First-principles data

Calculations on the N_{O}-N_{O} complex in monoclinic HfO2 (charge +2, spin 1, on the O site with 3 Hf at a mean 2.08 Å and the O site with 3 Hf at a mean 2.08 Å, about C1 symmetry, nucleus: O with 4 Hf at 2.12 to 2.33 Å, 2.85 Å from the atom with the most spin) with PBEsol on HSE06 geometries yield a ¹⁷O isotropic hyperfine coupling constant of -1.57 MHz, an A_dip(¹⁷O) (A∥ = A_iso + 2A_dip) of -1.24 MHz, a nuclear quadrupole coupling constant of ¹⁷O of -0.46 MHz and a N↑ − N↓ in the atom's Voronoi cell of 0.020 electrons.

Calculations on Mg_{Al} in alpha-Al2O3 (R-3c) (charge 0, spin 1/2, about C1 symmetry, nucleus: O with 4 Al at 1.88 to 2.04 Å, 2.46 Å from the atom with the most spin) with r2SCAN on HSE06 geometries (remark: in a test radical the isotropic part was over 25% off the all-electron value) yield a ¹⁷O isotropic hyperfine coupling constant of -28.9 MHz and an A_dip(¹⁷O) (A∥ = A_iso + 2A_dip) of -32.0 MHz.